[r²SCAN] Sr2Pd3Sn4Bi (space group P-4m2): n(Pd 4d) per atom summed over filled states = 9.4, normalized first moment of the occupied Pd 4d projected density of states about EF = -3.17 eV, n(Sn 5s) per atom summed over filled states = 1.5, normalized first moment of the occupied Sn 5s projected density of states about EF = -7.44 eV, n(Sn 5p) per atom summed over filled states = 2.9, normalized first moment of the occupied Sn 5p projected density of states about EF = -2.84 eV
[r²SCAN+rVV10] C18H8Ag3N3O3 (space group C2/c): n(N 2p) per atom summed over filled states = 3.0, VBM-referenced center of mass of the occupied N 2p partial DOS = -5.00 eV, n(H 1s) per atom summed over filled states = 0.7, VBM-referenced center of mass of the occupied H 1s partial DOS = -6.20 eV
[r²SCAN] Cu2VNbGe4 (space group P4mm, #99): n(Ge 4s) per atom summed over filled states = 1.4, normalized first moment of the occupied Ge 4s projected density of states about EF = -9.47 eV, n(Ge 4p) per atom summed over filled states = 2.9, normalized first moment of the occupied Ge 4p projected density of states about EF = -4.20 eV
[r²SCAN] BiAu2Tb5 (space group I4/mcm, #140): n(Bi 6p) per atom summed over filled states = 3.8, normalized first moment of the occupied Bi 6p projected density of states about EF = -2.91 eV